Relaxed structures from a DFT study of Ga on Si's site next to interstitial C in SiC (P63mc); 4H polytype

They can include metastable forms, forms that only their symmetry keeps from distorting, and reference structures, such as a clean host or a free molecule. Many lattices were held, and may come from another functional. Learned potentials proposed many of the starting structures, and made any amorphous part.

A supercell with the defect (49 C, 1 Ga and 47 Si atoms, net moment 1 μB), relaxed in r2SCAN:
97
Lattice="9.2337 5.3311 0 -9.2337 5.3311 0 0 5.3311 10.0772" pbc="T T T"
Si 1.447 2.663 0.004
Si -6.166 5.326 -0.001
Si 0.012 5.324 -0.001
Si 1.631 7.994 0.004
Si 4.328 2.601 0.062
Ga 6.155 5.519 0.062
Si -1.248 7.93 0.065
C -1.546 2.661 1.891
C 1.52 2.658 1.897
C -6.16 5.327 1.891
C -3.078 5.334 1.883
C 0.004 5.326 1.891
C 3.076 5.327 1.89
C -4.647 7.994 1.906
C -1.509 7.994 1.907
C 1.557 7.989 1.896
C 4.623 7.992 1.891
C 0.001 10.658 1.89
C 6.155 5.317 2.009
Si -0.009 1.769 2.525
Si -4.617 4.44 2.516
Si -1.538 4.439 2.516
Si 1.54 4.435 2.524
Si 4.611 4.447 2.541
Si -6.18 7.094 2.543
Si -3.077 7.111 2.496
Si 0.027 7.094 2.543
Si 3.088 7.101 2.524
Si 6.156 7.103 2.548
Si -1.532 9.778 2.541
Si 1.539 9.766 2.523
C -1.538 4.445 4.408
C 1.541 4.436 4.415
C -6.159 7.1 4.423
C -3.077 7.124 4.388
C 0.006 7.1 4.424
C 3.076 7.102 4.412
C 6.157 7.116 4.432
C -4.626 9.771 4.43
C -1.528 9.771 4.43
C 1.539 9.767 4.415
C 4.618 9.775 4.408
C 0.004 12.433 4.413
Si 0.004 5.323 5.041
Si 3.074 5.329 5.045
Si -3.078 5.354 5.011
Si -7.694 7.993 5.042
Si -4.618 8 5.036
Si -1.536 8 5.036
Si 1.539 7.993 5.042
Si 4.608 7.994 5.024
Si 7.703 7.995 5.025
Si -3.077 10.663 5.042
Si 0.004 10.66 5.045
Si 3.075 10.654 5.04
C 0.004 5.324 6.923
C -4.616 8.004 6.914
C -1.541 8.004 6.914
C 1.527 7.995 6.923
C 4.598 7.991 6.902
C -6.161 10.668 6.929
C -3.079 10.667 6.937
C 0.003 10.668 6.93
C 3.072 10.655 6.923
C 6.155 10.709 6.89
C -1.524 13.323 6.904
C 1.55 13.326 6.924
Si 6.153 8.938 7.416
Si -1.523 6.232 7.549
Si -4.623 11.557 7.55
Si 4.597 11.563 7.549
Si 1.534 6.224 7.56
Si -6.147 8.892 7.553
Si -3.079 8.886 7.554
Si -0.011 8.891 7.553
Si 3.054 8.885 7.564
Si -1.535 11.557 7.55
Si 1.541 11.554 7.56
Si 0.022 14.217 7.564
C 6.798 8.949 9.281
C 5.512 8.954 9.274
C -1.428 6.287 9.409
C -6.116 8.909 9.448
C -0.039 8.906 9.448
C 4.502 11.619 9.411
C 1.549 6.23 9.455
C -3.078 8.9 9.45
C 2.912 8.89 9.462
C -4.637 11.552 9.452
C -1.518 11.552 9.453
C 1.528 11.56 9.455
C 0.165 14.22 9.46
Si -4.616 8.019 10.07
Si -1.54 8.017 10.069
Si -9.203 10.668 10.071
Si -3.077 10.683 10.076
Si 3.047 10.668 10.073

A supercell with the defect (49 C, 1 Ga and 47 Si atoms, net moment 1 μB), relaxed in HSE06:
97
Lattice="9.2337 5.3311 0 -9.2337 5.3311 0 0 5.3311 10.0772" pbc="T T T"
Si 1.447 2.663 0.004
Si 1.631 7.994 0.003
Si 4.327 2.599 0.063
Ga 6.155 5.527 0.065
Si -1.247 7.928 0.066
C -1.546 2.661 1.891
C 1.521 2.658 1.897
C -6.159 5.327 1.891
C -3.078 5.334 1.884
C 0.004 5.327 1.891
C 3.076 5.327 1.891
C -4.646 7.994 1.907
C -1.508 7.993 1.909
C 1.557 7.989 1.896
C 4.623 7.992 1.891
C 0.002 10.658 1.89
C 6.155 5.317 2.01
Si -0.009 1.769 2.524
Si -4.617 4.44 2.516
Si -1.538 4.439 2.516
Si 1.54 4.435 2.524
Si 4.61 4.447 2.542
Si -6.18 7.094 2.543
Si -3.077 7.111 2.497
Si 0.027 7.094 2.544
Si 3.087 7.101 2.524
Si 6.156 7.103 2.549
Si -1.531 9.778 2.543
Si 1.539 9.766 2.523
C -1.538 4.444 4.408
C 1.541 4.436 4.415
C -6.159 7.1 4.424
C -3.077 7.125 4.388
C 0.006 7.1 4.425
C 3.075 7.101 4.412
C 6.157 7.116 4.433
C -4.627 9.771 4.431
C -1.527 9.771 4.431
C 1.539 9.767 4.415
C 4.618 9.775 4.408
C 0.004 12.432 4.413
Si 0.004 5.323 5.041
Si 3.074 5.329 5.045
Si -3.078 5.354 5.009
Si -7.694 7.993 5.042
Si -4.619 8 5.036
Si -1.536 8 5.037
Si 1.539 7.993 5.042
Si 4.607 7.994 5.022
Si 7.704 7.995 5.024
Si -3.078 10.662 5.041
Si 0.005 10.66 5.045
Si 3.075 10.654 5.04
C 0.004 5.324 6.924
C -4.616 8.004 6.915
C -1.541 8.003 6.915
C 1.528 7.996 6.924
C 4.598 7.99 6.901
C -6.162 10.668 6.93
C -3.079 10.667 6.937
C 0.004 10.668 6.93
C 3.072 10.655 6.923
C 6.155 10.709 6.889
C -1.525 13.323 6.904
C 1.549 13.327 6.924
Si 6.152 8.937 7.406
Si -1.523 6.231 7.55
Si -4.624 11.557 7.55
Si 4.597 11.563 7.549
Si 1.534 6.224 7.56
Si -6.148 8.892 7.553
Si -3.079 8.886 7.554
Si -0.01 8.891 7.553
Si 3.056 8.885 7.564
Si -1.535 11.557 7.551
Si 1.541 11.555 7.56
Si 0.019 14.217 7.565
C 6.796 8.947 9.277
C 5.515 8.951 9.269
C -1.427 6.287 9.41
C -6.117 8.91 9.448
C -0.038 8.907 9.448
C 4.502 11.619 9.411
C 1.549 6.231 9.455
C -3.078 8.9 9.451
C 2.914 8.89 9.461
C -4.638 11.552 9.452
C -1.518 11.552 9.453
C 1.527 11.56 9.455
C 0.164 14.221 9.46
Si -4.618 8.02 10.069
Si -1.538 8.018 10.068
Si -9.203 10.668 10.071
Si -6.166 10.658 10.076
Si -3.077 10.682 10.075
Si 0.012 10.656 10.076
Si 3.048 10.668 10.072

A supercell with the defect (49 C, 1 Ga and 47 Si atoms, net moment 1 μB), relaxed in PBEsol:
97
Lattice="9.2337 5.3311 0 -9.2337 5.3311 0 0 5.3311 10.0772" pbc="T T T"
Si 1.443 2.661 0.006
Si 0.012 5.326 -0.001
Si 1.635 7.993 0.005
Si 4.327 2.602 0.063
Ga 6.155 5.521 0.068
Si -1.247 7.93 0.065
C -1.547 2.66 1.891
C 1.52 2.658 1.897
C -6.159 5.327 1.89
C -3.078 5.334 1.883
C 0.003 5.326 1.891
C 3.076 5.326 1.891
C -4.645 7.995 1.907
C -1.51 7.994 1.909
C 1.557 7.989 1.896
C 4.624 7.992 1.891
C 0.001 10.657 1.89
C 6.155 5.316 2.008
Si -0.009 1.768 2.525
Si -4.617 4.439 2.516
Si -1.538 4.439 2.516
Si 1.54 4.434 2.524
Si 4.609 4.446 2.543
Si -6.18 7.094 2.543
Si -3.077 7.111 2.496
Si 0.027 7.093 2.543
Si 3.088 7.1 2.525
Si 6.156 7.103 2.549
Si -1.53 9.777 2.543
Si 1.539 9.766 2.523
C -1.538 4.444 4.407
C 1.541 4.436 4.415
C -6.159 7.099 4.424
C -3.077 7.126 4.386
C 0.006 7.099 4.424
C 3.075 7.101 4.413
C 6.157 7.115 4.433
C -4.626 9.771 4.431
C -1.527 9.771 4.431
C 1.539 9.766 4.414
C 4.618 9.775 4.407
C 0.004 12.432 4.414
Si 0.004 5.323 5.041
Si 3.074 5.329 5.046
Si -3.077 5.355 5.007
Si -7.694 7.993 5.043
Si -4.618 7.999 5.037
Si -1.536 7.999 5.037
Si 1.539 7.993 5.042
Si 4.608 7.994 5.023
Si 7.704 7.995 5.024
Si -3.077 10.662 5.042
Si 0.005 10.66 5.046
Si 3.075 10.653 5.04
C 0.004 5.323 6.924
C -4.616 8.003 6.915
C -1.541 8.002 6.915
C 1.528 7.995 6.924
C 4.598 7.989 6.903
C -6.162 10.668 6.931
C -3.079 10.665 6.937
C 0.004 10.667 6.931
C 3.072 10.654 6.923
C 6.155 10.712 6.885
C -1.524 13.321 6.905
C 1.548 13.327 6.925
Si 6.152 8.941 7.406
Si -1.525 6.229 7.548
Si -4.623 11.556 7.55
Si 4.599 11.56 7.548
Si 1.533 6.224 7.56
Si -6.148 8.891 7.553
Si -3.079 8.885 7.554
Si -0.011 8.89 7.553
Si 3.057 8.886 7.566
Si -1.536 11.556 7.55
Si 1.541 11.554 7.56
Si 0.018 14.217 7.566
C 5.507 8.974 9.266
C 6.803 8.967 9.274
C -1.432 6.283 9.411
C -6.113 8.91 9.447
C -0.042 8.907 9.447
C 4.506 11.616 9.412
C 1.548 6.23 9.455
C -3.078 8.9 9.451
C 2.909 8.891 9.461
C -4.634 11.554 9.451
C -1.521 11.553 9.451
C 1.528 11.56 9.455
C 0.168 14.221 9.459
Si -4.614 8.019 10.071
Si -1.542 8.017 10.07
Si -9.205 10.666 10.072
Si -6.165 10.66 10.076
Si -3.077 10.682 10.075
Si 3.049 10.666 10.073

A supercell with the defect (49 C, 1 Ga and 47 Si atoms, net moment 1 μB), relaxed in RPBE:
97
Lattice="9.2337 5.3311 0 -9.2337 5.3311 0 0 5.3311 10.0772" pbc="T T T"
Si 1.443 2.662 0.006
Si 0.011 5.326 -0.001
Si 1.636 7.993 0.005
Si 4.324 2.599 0.064
Ga 6.155 5.525 0.069
Si -1.244 7.928 0.066
C -1.547 2.66 1.891
C 1.52 2.658 1.897
C -6.159 5.327 1.891
C -3.078 5.334 1.883
C 0.003 5.326 1.891
C 3.076 5.326 1.891
C -4.645 7.995 1.908
C -1.51 7.994 1.909
C 1.557 7.989 1.897
C 4.624 7.992 1.891
C 0.001 10.657 1.89
C 6.155 5.315 2.016
Si -0.009 1.768 2.525
Si -4.617 4.439 2.516
Si -1.538 4.439 2.516
Si 1.54 4.435 2.524
Si 4.608 4.446 2.544
Si -6.18 7.094 2.543
Si -3.077 7.111 2.497
Si 0.027 7.094 2.543
Si 3.088 7.1 2.525
Si -1.53 9.777 2.544
Si 1.539 9.766 2.523
Si 6.156 7.103 2.551
C -1.538 4.444 4.407
C 1.541 4.436 4.414
C -6.159 7.099 4.424
C -3.077 7.125 4.386
C 0.006 7.099 4.424
C 3.075 7.101 4.412
C 6.157 7.116 4.434
C -4.627 9.771 4.432
C -1.527 9.771 4.432
C 1.539 9.766 4.414
C 4.618 9.775 4.407
C 0.004 12.432 4.413
Si 0.004 5.323 5.041
Si 3.073 5.329 5.046
Si -3.077 5.355 5.008
Si -7.694 7.993 5.042
Si -4.618 7.999 5.036
Si -1.536 7.999 5.036
Si 1.539 7.992 5.042
Si 4.607 7.994 5.023
Si 7.704 7.995 5.024
Si -3.077 10.662 5.042
Si 0.005 10.66 5.046
Si 3.075 10.653 5.04
C 0.004 5.323 6.923
C -4.616 8.003 6.915
C -1.541 8.003 6.915
C 1.528 7.995 6.924
C 4.597 7.989 6.902
C -6.162 10.668 6.93
C -3.079 10.665 6.937
C 0.004 10.668 6.931
C 3.072 10.654 6.922
C 6.155 10.712 6.886
C -1.523 13.321 6.904
C 1.549 13.326 6.924
Si 6.152 8.94 7.407
Si -1.523 6.23 7.548
Si -4.623 11.556 7.549
Si 4.597 11.561 7.547
Si 1.534 6.224 7.56
Si -6.148 8.891 7.553
Si -3.079 8.885 7.554
Si -0.011 8.89 7.553
Si 3.057 8.885 7.566
Si -1.536 11.556 7.55
Si 1.541 11.554 7.56
Si 0.019 14.217 7.566
C 5.506 8.964 9.266
C 6.804 8.958 9.274
C -1.424 6.288 9.408
C -6.114 8.911 9.446
C -0.041 8.908 9.447
C 4.499 11.62 9.409
C 1.55 6.231 9.455
C -3.078 8.9 9.45
C 2.908 8.892 9.461
C -4.634 11.553 9.451
C -1.522 11.552 9.451
C 1.527 11.561 9.454
C 0.169 14.222 9.459
Si -4.615 8.021 10.07
Si -1.541 8.019 10.07
Si -9.203 10.666 10.072
Si -6.165 10.66 10.076
Si -3.077 10.682 10.075
Si 3.047 10.666 10.073
